Computed values

Task: estimate the r2SCAN result for YMgAuZn in #216.
Answer: interband ε2 (0.5 eV) 56, interband ε2 (0.75 eV) 43, interband ε2 (1 eV) 30, interband ε2 (1.25 eV) 24, interband ε2 (1.5 eV) 17 and interband ε2 (2 eV) 9.1

Task: estimate the r2SCAN result for CrFeCoSi in F-43m.
Answer: interband ε2 (3 eV) 38 and interband ε2 (5 eV) 9.0